TiPdTe₂ (space group #14) | r²SCAN+rVV10 | electric field gradient (EFG) V_zz at palladium nuclei 7.29 ×10²¹ V/m² | Pd-site field-gradient asymmetry parameter 0.16 | magnitude of the Pd quadrupole coupling constant 116 MHz | max. NQR freq. (Pd) 34.7 MHz | electric field gradient (EFG) V_zz at titanium nuclei 3.38 ×10²¹ V/m² | Ti-site field-gradient asymmetry parameter 0.89
TaNS (space group #166) | r²SCAN+rVV10 shifted to the HSE06 gap | refractive index in the long-wavelength limit 3.21 | optical permittivity ε_opt 10.3 | real refractive index (589 nm) 3.67 | static electronic birefringence 0.475 | birefringence at 589 nm 0.780 | photon energy at which the direct absorption coefficient reaches 1 μm⁻¹ 1.56 eV
scheelite-type NH₄TcO₄ | r²SCAN+rVV10 | magnitude of the H quadrupole coupling constant 0.208 MHz | max. NQR freq. (H) 0.157 MHz | electric field gradient (EFG) V_zz at technetium nuclei 0.64 ×10²¹ V/m² | Tc-site field-gradient asymmetry parameter 0.00 | magnitude of the Tc quadrupole coupling constant 2.00 MHz | max. NQR freq. (Tc) 0.333 MHz
Rh₅TaTi₆ (space group #71) | DFT-r2SCAN | imaginary part of the interband dielectric function at 3 eV 16 | imaginary part of the interband dielectric function at 5 eV 12
ZnTlCsCl₄ (space group #11) | r²SCAN+rVV10 | splitting of the top two valence bands 0.07 eV
Pd₂Mg₂La₃Si₄ (space group #71) | DFT-r2SCAN | number of electrons in occupied 3p states per Si atom 3.3 | occupied Si 3p band center relative to the Fermi level -2.37 eV
UBi₃Tl₃Se₈ (space group #166) | r²SCAN+rVV10 | nearest-neighbour U–Se distance 2.86 Å | nearest-neighbour Bi–Se distance 2.94 Å | nearest-neighbour Tl–Se distance 3.24 Å
BiPd₄Mn (space group #12) | DFT-r2SCAN | Fermi-level DOS projected onto Mn 3d orbitals (per eV per Mn atom) 0.22 | Fermi-level DOS projected onto Pd 4d orbitals (per eV per Pd atom) 0.35 | Fermi-level DOS projected onto Bi 6s orbitals (per eV per Bi atom) 0.081 | Fermi-level DOS projected onto Bi 6p orbitals (per eV per Bi atom) 0.60
AlTlSiO₄ (space group #62) | DFT-r2SCAN | a-axis electron effective mass 0.43 m_e | effective electron mass in the c direction 0.59 m_e | electron effective mass along b 0.62 m_e
Nb2C (space group P-3m1) | DFT-r2SCAN | electronic density of states at the Fermi level N(E_F) 0.27 per eV per atom
SnPbFr (space group #129) | DFT-r2SCAN | formation energy per atom -0.26 eV per atom
TiV2Ru (space group F-43m) | r²SCAN with spin–orbit coupling | magnetic polarization J (spin only) 0.34 T